Calculated properties

Task: estimate the r2SCAN+SOC result for HfCuIn intermetallic (P6_3/mmc, hexagonal).
Answer: cell volume per atom 18.1 Å³ per atom

Task: estimate the TASK result for AlIn2GaS2Se4 (P1).
Answer: directionally averaged hole effective mass (harmonic mean) 1.346 m_e

Task: estimate the DFT-PBEsol result for hafnium vanadium titanium nitride (HfVTi2N4) (I4/mmm, tetragonal) (remark: not the ground state; doubtful).
Answer: density of states N(E) averaged over approximately EF ± 0.2 eV 0.566 states/eV per atom, modulus of rigidity (Hill average) 175.6 GPa, polycrystalline Young's modulus (Hill) 440.1 GPa, elastic constant C11 625.7 GPa, elastic constant C12 134.3 GPa and elastic constant C13 128.1 GPa

Task: estimate the DFT-HSE06 result for HgCd2S2Te (P3m1, trigonal).
Answer: elastic constant C33 86.76 GPa, elastic constant C44 14.00 GPa, Poisson's ratio (Voigt–Reuss–Hill average) 0.349, aggregate compressional wave velocity VP 3.489 km/s, vt (polycrystal) 1.679 km/s and elastic Debye temperature θD 183.6 K

Q: What does BEEF-vdW give for AuYSSe (Cmm2, orthorhombic) (remark: doubtful)?
A: The directionally averaged hole effective mass (harmonic mean) is 0.597 m_e.

Q: What does DFT-HSE06 give for CaZnGa6 intermetallic (P4/mmm, tetragonal)?
A: The density of states N(E) averaged over approximately EF ± 0.2 eV is 0.246 states/eV per atom.

Q: What does HSE03+SOC give for Ta4CoSi (I422) (+1.6% uniaxial strain along [110])?
A: The computed band-gap energy is 0.00 eV.

Q: What does HSEsol give for bismuth gallium oxide (BiGaO3) (Cm, monoclinic)?
A: The computed direct band gap is 4.114 eV.

Task: estimate the DFT-r2SCAN result for MnAg2SbS4 (I-42m, tetragonal).
Answer: magnetization M 0.51 μB/atom

Task: estimate the DFT-r2SCAN result for lanthanum gold selenide (LaAuSe2) (C2/m, monoclinic) ((001) in-plane biaxial strain of -1%).
Answer: minimum optical phonon frequency ω_min at the Γ point (imaginary modes negative) 41.89 cm-1, ε∞ (isotropic average) 7.058 and directionally averaged long-wavelength refractive index 2.657

Q: What does DFT (LDA) give for wurtzite-derived Mg2SbN3?
A: The formation energy from the elements is -0.65 eV/atom.

Task: estimate the rSCAN result for Nb2TiMo intermetallic (Fm-3m, cubic).
Answer: cell volume per atom 16.9 Å³ per atom

Q: What does DFT-r2SCAN give for ZnHfN2 (I-42d)?
A: The conduction-band effective mass is 0.61 m_e.

Task: estimate the DD-RSH-CAM result for Cs2SeI4 (I4/mmm, tetragonal) ((001) in-plane biaxial strain of +1.2%).
Answer: computed band-gap energy 3.64 eV

Task: estimate the r2SCAN+D3(BJ) result for ZnYPS (R-3m, rhombohedral).
Answer: cell volume per atom 21.6 Å³ per atom

Task: estimate the OFR2 result for barium ruthenium arsenide (BaRuAs) (P4/nmm, tetragonal) ((001) in-plane biaxial strain of -2%).
Answer: cell volume per atom 27.6 Å³ per atom

Q: What does DFT-PBEsol give for ordered Ga0.75Al0.25N (R3m, rhombohedral) (-0.8% [11-20] uniaxial strain) (remark: without LO-TO splitting)?
A: The highest Γ-point phonon frequency is 765 cm-1.

Q: What does vdW-DF-cx give for dhcp Pd (+0.8% [11-20] uniaxial strain)?
A: The density of states N(E) averaged over approximately EF ± 0.2 eV is 2.167 states/eV per atom, the average Fermi velocity is 2.361 10⁵ m/s, the total energy per atom referenced to zero strain is 0.377 meV atom⁻¹ and the axial stress under uniaxial loading (tensile positive) is 0.967 GPa.

Task: estimate the DFT-PBEsol result for Cd3Pt4In intermetallic (I4/mmm, tetragonal).
Answer: density of states N(E) averaged over approximately EF ± 0.2 eV 0.260 states/eV per atom

Q: What does r2SCAN+D3(BJ) give for Be4Si3CN8 (C2, monoclinic) (-3.6% [001] uniaxial strain)?
A: The cell volume per atom is 7.8 Å³ per atom.

Q: What does DFT-HSE06 give for NiCo2Sn2 intermetallic (P-6m2, hexagonal) (remark: not the ground state; doubtful: the run may have ended in a false, metastable or unconverged electronic or spin state)?
A: The minimum optical phonon frequency ω_min at the Γ point (imaginary modes negative) is -225.0 cm-1.

Task: estimate the DFT-HSE06 result for magnesium yttrium gallium silicide (MgY3GaSi) (I4/mmm, tetragonal).
Answer: formation energy from the elements -0.44 eV/atom

Task: estimate the DFT-HSE06 result for Zr6Ge2Al (P-62m).
Answer: computed band-gap energy 0.00 eV

Q: What does r2SCAN+SOC give for TiRuCN (R-3m)?
A: The cell volume per atom is 10.1 Å³ per atom.

Task: estimate the LDA (VWN) result for ZnAg6Al (P-6m2) (on the lattice of MgAg6Al).
Answer: density of states N(E) averaged over approximately EF ± 0.2 eV 0.325 states/eV per atom

Task: estimate the HISS result for Cs2PbF2At2 (I4/mmm) (at 1.5 GPa).
Answer: computed band-gap energy 3.69 eV

Q: What does DFT-r2SCAN give for Zn4Hg2TeSSe4 (C2, monoclinic)?
A: The cell volume per atom is 25.2 Å³ per atom.

Task: estimate the HSE06+D3(BJ) result for LuGaTe3 (Cmc21).
Answer: cell volume per atom 31.2 Å³ per atom

Q: What does DFT-r2SCAN give for AlB3N4 (P-4m2) (+3% uniaxial strain along [110])?
A: The minimum optical phonon frequency ω_min at the Γ point (imaginary modes negative) is 290.0 cm-1, the mean κ_lat (T = 300 K) is 197.5 W m-1 K-1, the lattice contribution to the thermal conductivity normal to the c axis at room temperature is 232.2 W m-1 K-1, the phonon thermal conductivity along the c-axis at room temperature is 128.0 W m-1 K-1 and the Tr(κL)/3 at room temperature with zero isotopic mass variance is 220.8 W m-1 K-1.

Q: What does TPSS give for lanthanum zinc aluminum silicide (La3ZnAl3Si2) (P-62m, hexagonal)?
A: The computed band-gap energy is 0.00 eV.

Task: estimate the DFT (LDA) result for ordered Al0.5Ga0.5PTe3Se (P1, triclinic).
Answer: conduction-band effective mass 0.54 m_e

Task: estimate the DFT-PBEsol result for ZrV4W intermetallic (F-43m, cubic).
Answer: density of states N(E) averaged over approximately EF ± 0.2 eV 1.458 states/eV per atom, modulus of rigidity (Hill average) 29.46 GPa, polycrystalline Young's modulus (Hill) 84.22 GPa, elastic constant C11 230.9 GPa, elastic constant C12 182.0 GPa and elastic constant C44 33.39 GPa